- N (space group R-3c): r2SCAN+rVV10 average Bader volume of N 19.5 Å^3
- La2Pd3In5 (space group Cmc2_1): r2SCAN average Bader volume of La 22.7 Å^3, average Bader volume of Pd 23.3 Å^3, average Bader volume of In 22.8 Å^3
- Zr5Si2As2 (space group Cmce): r2SCAN average Bader volume of Zr 15.3 Å^3, average Bader volume of Si 21.9 Å^3, average Bader volume of As 25.8 Å^3
- AgVF6 (space group C2/m): r2SCAN average Bader volume of Ag 19.1 Å^3, average Bader volume of V 5.8 Å^3, average Bader volume of F 14.8 Å^3
- YMn4Am3O12 (space group Pm): r2SCAN+U average Bader volume of Y 12.3 Å^3, average Bader volume of Mn 7.7 Å^3, average Bader volume of Am 16.6 Å^3, average Bader volume of O 12.0 Å^3
- Rh3ZnIn3 (space group R-3m): r2SCAN average Bader volume of Rh 19.0 Å^3, average Bader volume of Zn 13.9 Å^3, average Bader volume of In 17.3 Å^3
- Rb3AuBr6 (space group Immm): r2SCAN+rVV10 average Bader volume of Rb 28.7 Å^3, average Bader volume of Au 27.3 Å^3, average Bader volume of Br 38.8 Å^3
- Hf6Rh7Ga16 (space group Fm-3m): r2SCAN average Bader volume of Hf 15.2 Å^3, average Bader volume of Rh 19.1 Å^3, average Bader volume of Ga 14.7 Å^3
- FrSb2 (space group C2/m): r2SCAN+rVV10 average Bader volume of Fr 46.1 Å^3, average Bader volume of Sb 43.6 Å^3
- TlGeBr2Cl (space group Cm): r2SCAN+rVV10 average Bader volume of Tl 36.7 Å^3, average Bader volume of Ge 17.0 Å^3, average Bader volume of Br 37.4 Å^3, average Bader volume of Cl 31.6 Å^3
- LiMoO2(AsO4) (space group Pna21): r2SCAN average Bader volume of Li 2.9 Å^3, average Bader volume of Mo 9.0 Å^3, average Bader volume of As 7.7 Å^3, average Bader volume of O 13.9 Å^3
- Y2PdAu3 (space group Pmm2): r2SCAN average Bader volume of Y 15.3 Å^3, average Bader volume of Pd 22.4 Å^3, average Bader volume of Au 25.7 Å^3
- Na4LaCe3S8 (space group R-3m): r2SCAN average Bader volume of Na 9.8 Å^3, average Bader volume of La 21.0 Å^3, average Bader volume of Ce 20.4 Å^3, average Bader volume of S 35.0 Å^3
- LaPd9Cu3 (space group C2/m): r2SCAN average Bader volume of La 19.6 Å^3, average Bader volume of Pd 16.5 Å^3, average Bader volume of Cu 11.5 Å^3
- Y3Rh2 (space group I4/mcm): r2SCAN average Bader volume of Y 16.8 Å^3, average Bader volume of Rh 31.8 Å^3
- CeOBr2 (space group P2_1/m): r2SCAN+rVV10 average Bader volume of Ce 17.1 Å^3, average Bader volume of O 12.8 Å^3, average Bader volume of Br 34.3 Å^3
- Sc6P3TeS2 (space group C2/m): r2SCAN average Bader volume of Sc 10.9 Å^3, average Bader volume of P 27.4 Å^3, average Bader volume of Te 33.2 Å^3, average Bader volume of S 26.8 Å^3
- Sr2NiPd3Sn4 (space group P-4m2): r2SCAN average Bader volume of Sr 19.5 Å^3, average Bader volume of Ni 18.2 Å^3, average Bader volume of Pd 24.2 Å^3, average Bader volume of Sn 24.4 Å^3
- Ag5Zn2Al5 (space group C2/m): r2SCAN average Bader volume of Ag 19.1 Å^3, average Bader volume of Zn 15.1 Å^3, average Bader volume of Al 13.4 Å^3
- Cu3Co3Se8 (space group R-3m): r2SCAN average Bader volume of Cu 13.6 Å^3, average Bader volume of Co 10.2 Å^3, average Bader volume of Se 22.6 Å^3
- Li2FeTeO6 (space group P1): r2SCAN+U average Bader volume of Li 2.9 Å^3, average Bader volume of Fe 7.1 Å^3, average Bader volume of Te 8.5 Å^3, average Bader volume of O 12.7 Å^3
- La2MgNi (space group P4/mmm): r2SCAN average Bader volume of La 26.9 Å^3, average Bader volume of Mg 29.8 Å^3, average Bader volume of Ni 23.7 Å^3
- La2Pt4Sn3Bi (space group P-4m2): r2SCAN average Bader volume of La 23.3 Å^3, average Bader volume of Pt 25.8 Å^3, average Bader volume of Sn 20.2 Å^3, average Bader volume of Bi 23.8 Å^3
- Ta5Te8 (space group C2/m): r2SCAN+rVV10 average Bader volume of Ta 16.3 Å^3, average Bader volume of Te 31.4 Å^3